Computed values

At the rev-vdW-DF2//r2SCAN+rVV10 level, the reaction [C2H3O2]* + Ru(tmm)(CO)3 → [C2H3O2]Ru(tmm)(CO)2* + CO (Ru(tmm)(CO)3 = tricarbonyl(trimethylenemethane)ruthenium) at a full inhibitor layer of acetic acid (bound by AcOH → C2H3O2* + ½ H2; 6.8 per nm²) on bare Co(0001) (1.47 nm² cell) (remark: not checked against measurements) shows an energy of the adsorbed products relative to the separated reactants of 0.98 eV.

According to RPBE//r2SCAN+rVV10, the removal of one surface atom as SiF4(g) on rearranged amorphous SiO<sub>2</sub> with free OH groups after adsorption of 4.1 HF/nm² (1.45 nm² surface cell) (remark: not checked against measurements; a rebuilt layer, which a real surface needn't reach; an upper bound; one patch of a glass that a learned potential made) has an energy of removal at the most favourable site found, using surface ligands where any are needed of 6.53 eV.

According to r2SCAN+rVV10, polar orthorhombic (Pca21) HfO<sub>2</sub> with Si on 6.25% of the cation sites and Ce on 6.25% of the cation sites (zero stress, single Hf<sub>28</sub>Si<sub>2</sub>Ce<sub>2</sub>O<sub>64</sub> SQS, single domain, axis 1 ∥ long axis, axis 3 ∥ P (fluorite reference)) (remark: not checked against measurements) has a stiffness tensor element c<sub>11</sub> of 301 GPa, a stiffness tensor element c<sub>22</sub> of 350 GPa, a stiffness tensor element c<sub>33</sub> of 356 GPa, a stiffness tensor element c<sub>23</sub> of 115 GPa, a stiffness tensor element c<sub>13</sub> of 96 GPa and a stiffness tensor element c<sub>12</sub> of 115 GPa.

According to optB86b-vdW on r2SCAN geometries, zinc substituting for copper in copper dialuminide (No. 140) (rich limits from the elemental reference phases or the onset of spontaneous vacancy formation, neglecting secondary compound phases) (remark: not checked against measurements) has a heat of solution of bulk zinc at the Cu-rich limit of 0.54 eV and a heat of solution of bulk zinc at the Al-rich limit of 0.06 eV.